Computed values

Calculations on a neutral At vacancy in KAt in Fm-3m (32-atom cell) with LDA (remark: doubtful: the moment doesn't fit the electron count, so bands are partly filled on this k-mesh) yield a net spin magnetic moment per cell of 0.750 Bohr magnetons and a largest single-site spin moment (m_max) of 0.005 Bohr magnetons.

Calculations on a neutral missing Fe atom in InCuFe₂Se₄ in I-42m (32-atom simulation cell) with r²SCAN+rVV10 yield a net spin magnetic moment per cell of 5.987 Bohr magnetons and a largest single-site spin moment (m_max) of 3.632 Bohr magnetons.

Calculations on a Bi-for-S substitution (site 1 of 3) in BeLa₃AlS₇ in P6₃ (on 1 of 28 sublattice sites) with r²SCAN+rVV10 yield a net spin magnetic moment per cell of 1 Bohr magnetons and a largest single-site spin moment (m_max) of 0.188 Bohr magnetons.

Calculations on Pt substituting for W in hexagonal WO3 in P6/mmm (16.7% Pt) with TASK yield a net spin magnetic moment per cell of 1.998 Bohr magnetons and a largest single-site spin moment (m_max) of 0.606 Bohr magnetons.

With r²SCAN, we obtain for a neutral Ni-on-Ti antisite in BaTiNiAs₂ in I-4m2 (25-atom simulation cell) (remark: doubtful: the moment doesn't fit the electron count, so bands are partly filled on this k-mesh) a net spin magnetic moment per cell of 3.375 Bohr magnetons and a largest single-site spin moment (m_max) of 0.678 Bohr magnetons.

Calculations on a Bi-for-Sr substitution in BaSrTiS₄ in P2₁/m (on 1 of 4 sublattice sites) with TASK yield a net spin magnetic moment per cell of 1 Bohr magnetons and a largest single-site spin moment (m_max) of 0.356 Bohr magnetons.

With r²SCAN+D3(BJ), we obtain for a Ta-for-Ge substitution in stannite Cu₂ZnGeTe₄ (on 1 of 4 sublattice sites) (remark: doubtful: the moment doesn't fit the electron count, so bands are partly filled on this k-mesh) a net spin magnetic moment per cell of 0.705 Bohr magnetons and a largest single-site spin moment (m_max) of 0.521 Bohr magnetons.

Calculations on Ta substituting for Ga in zinc-blende GaP in F-43m (1 in 16) with LDA yield a net spin magnetic moment per cell of 1.902 Bohr magnetons and a largest single-site spin moment (m_max) of 0.888 Bohr magnetons.

With r²SCAN+rVV10, we obtain for a neutral Mo-on-Te antisite (site 3 of 3) in Mo₂STe₃ in P-6m2 (36-atom simulation cell) (remark: doubtful: the moment doesn't fit the electron count, so bands are partly filled on this k-mesh) a net spin magnetic moment per cell of 1.375 Bohr magnetons and a largest single-site spin moment (m_max) of 0.907 Bohr magnetons.

Calculations on a neutral missing Co atom (next to 6 Co, 3 Ni and 3 Pd) in Co₃PdNi₂ in P-6m2 (54-atom simulation cell) with BEEF-vdW (remark: doubtful) yield a net spin magnetic moment per cell of 58.78 Bohr magnetons.

With PBEsol, we obtain for a neutral Mg vacancy (next to 3 S and 1 Se) in Mg2Cd3SSe4 in Cm (30-atom cell) (remark: doubtful: the moment doesn't fit the electron count, so bands are partly filled on this k-mesh) a net spin magnetic moment per cell of 1.555 Bohr magnetons and a largest single-site spin moment (m_max) of 0.196 Bohr magnetons.

Calculations on a neutral Hf vacancy in HfSeH2 in R-3m (32-atom cell) with r²SCAN+rVV10 (remark: doubtful: the moment doesn't fit the electron count, so bands are partly filled on this k-mesh) yield a net spin magnetic moment per cell of 0.875 Bohr magnetons and a largest single-site spin moment (m_max) of 0.458 Bohr magnetons.

With TASK, we obtain for a Cd-for-Sc substitution (site 2 of 3) in B-type Sc₂O₃ in C2/m (on 1 of 18 sublattice sites) a net spin magnetic moment per cell of 0.991 Bohr magnetons and a largest single-site spin moment (m_max) of 0.206 Bohr magnetons.

With r²SCAN+rVV10, we obtain for a Pb-for-In substitution (site 2 of 7) in In₇GaSe₆S₂ in P3m1 (on 1 of 21 sublattice sites) a net spin magnetic moment per cell of 1 Bohr magnetons and a largest single-site spin moment (m_max) of 0.126 Bohr magnetons.

With PBEsol, we obtain for a S-for-Cl substitution (6-fold site) in Cs₂ScCl₅ in P4/mmm (on 1 of 20 sublattice sites) a net spin magnetic moment per cell of 1 Bohr magnetons and a largest single-site spin moment (m_max) of 0.364 Bohr magnetons.

Calculations on a neutral In vacancy (site 3 of 4) in In2AlN3 in Cm (36-atom cell) with r²SCAN yield a net spin magnetic moment per cell of 3.001 Bohr magnetons and a largest single-site spin moment (m_max) of 0.500 Bohr magnetons.

Calculations on Hf substituting for Bi in Na2InBiI6 in R3 (1 in 4) with vdW-DF-C09 yield a net spin magnetic moment per cell of 0.998 Bohr magnetons and a largest single-site spin moment (m_max) of 0.590 Bohr magnetons.

With r²SCAN, we obtain for Ni substituting for In in a sheet of InSbGeTe4 (1 in 4) (remark: doubtful) a net spin magnetic moment per cell of 1 Bohr magnetons.

With mBEEF, we obtain for a neutral missing Th atom in RaThN₂ in P6₃/mmc (32-atom simulation cell) a net spin magnetic moment per cell of 4 Bohr magnetons and a largest single-site spin moment (m_max) of 0.410 Bohr magnetons.

Calculations on a P-for-O substitution (site 2 of 2) in Ca₂MgO₃ in Immm (on 1 of 15 sublattice sites) with PBEsol yield a net spin magnetic moment per cell of 1 Bohr magnetons and a largest single-site spin moment (m_max) of 0.381 Bohr magnetons.

With r²SCAN+D3(BJ), we obtain for a neutral H interstitial in CsHSe in R3m (36-atom simulation cell) a net spin magnetic moment per cell of 1 Bohr magnetons.

With r²SCAN, we obtain for a Zn-for-Si substitution in beta-Si₃N₄ (on 1 of 12 sublattice sites) (remark: doubtful: the moment doesn't fit the electron count, so bands are partly filled on this k-mesh) a net spin magnetic moment per cell of 1.672 Bohr magnetons and a largest single-site spin moment (m_max) of 0.466 Bohr magnetons.

Calculations on a neutral Li interstitial in LiF in Fm-3m (32-atom cell) with PBEsol+D3 yield a net spin magnetic moment per cell of 1 Bohr magnetons and a largest single-site spin moment (m_max) of 0.164 Bohr magnetons.

With PBEsol, we obtain for a Mo-for-Nb substitution in NbOBrI₂ in C2/m (on 1 of 6 sublattice sites) a net spin magnetic moment per cell of 1 Bohr magnetons and a largest single-site spin moment (m_max) of 0.855 Bohr magnetons.